reaction Ru(C6H6)(chd)* → Ru(cyclo[CCHCHCHCHCH])(chd)* + H* on Ru(0001) precovered with 7.5 H per nm², 1.59 nm² cell, chd: 1,3-cyclohexadiene by optB88-vdW//rev-vdW-DF2 (remark: the same calculation in rev-vdW-DF2 missed its lab check on clean surfaces' barriers) -> activation barrier from the adsorbed reactant 0.83 eV, energy of the transition state less that on the clean surface, both relative to the gas 0.26 eV
splitting of an adsorbed H₂ molecule into 2 H adatoms on Cl-precovered Mo(110), Cl coverage 5.3 nm⁻², slab cell with a surface area of 1.12 nm² by rev-vdW-DF2 (remark: this method missed its lab check on clean surfaces' barriers) -> activation barrier from the adsorbed reactant 0.06 eV, reverse activation barrier from the separately adsorbed products 1.07 eV, energy of the transition state relative to the gas-phase reactant -0.08 eV, energy of the transition state less that on the clean surface, both relative to the gas 0.25 eV